Calculated properties

With r2SCAN+rVV10, we obtain for the reaction C5H9O2* + H2O → tBuCOOH + OH* at a full inhibitor layer of pivalic acid (bound by tBuCOOH + OH* → C5H9O2* + H2O; 3.3 per nm²) on non-crystalline HfO₂ with 6.7 surface OH groups per square nanometer (supercell area of 1.19 nm²) (remark: this method missed its lab check on layers' densities and losses; a higher saddle may lie on the way; includes a rearrangement of the surface; one patch of a glass that a learned potential made) an activation barrier (from the adsorbed state) of 1.12 eV.

With r2SCAN+rVV10, we obtain for (1-ethyl-1,4-cyclohexadiene)(ethylbenzene)ruthenium adsorbed on a full inhibitor layer of trimethoxy(propyl)silane (bound by Si(nPr)(OMe)3 + H* → SiC5H13O2* + CH4O; 2.8 per nm²) on amorphous SiO2 with 4.1 OH per nm² (1.45 nm² cell) (remark: not checked against measurements; one patch of a glass that a learned potential made; the slab has a lower form) a molecular adsorption energy (negative if bound) of -0.72 eV.

Calculations on the reaction Y(MeCp)3 → C18H20Y* + H* (by C-H scission, with the H going to the surface's N; Y(MeCp)3 = tris(methylcyclopentadienyl)yttrium) on bare TiN(100) (1.16 nm² cell, gas at 10 Pa) with transition-state theory on r2SCAN+rVV10 (remark: this method missed its lab check on sticking probabilities; with estimated vibrations) yield a log10 of the prefactor of the reaction from the adsorbed state in s⁻¹ (250 °C) of 11.7 and a log10 of the rate constant of the reaction from the adsorbed state in s⁻¹ (250 °C) of 1.9.

With transition-state theory on r2SCAN+rVV10, we obtain for (cyclopentadienyl)tris(dimethylamido)hafnium adsorbed on a full inhibitor layer of benzenethiol (bound by PhSH → C6H5S* + ½ H2; 2.0 per nm²), less one molecule per cell, on bare W(110) (1.48 nm² cell, gas at 10 Pa) (remark: not checked against measurements; with estimated vibrations) a log10 of the equilibrium fractional coverage by the intact molecule, ignoring reactions (250 °C) of 0.0.

With optB88-vdW//r2SCAN+rVV10, we obtain for the reaction [C5H6O2]H* + Ru(acac)2(CO)2 → [C5H6O2]Ru(acac)(CO)2* + Hacac (Ru(acac)2(CO)2 = bis(acetylacetonato)dicarbonylruthenium) at a full inhibitor layer of acetylacetone (enol) (bound by Hacac → C5H7O2* + ½ H2; 2.5 per nm²) on clean Ru(0001) (supercell area of 1.57 nm²) (remark: not checked against measurements; an unconfirmed saddle) a transition-state energy (relative to the separated reactants) of 1.08 eV and an activation barrier (from the adsorbed state) of 2.00 eV.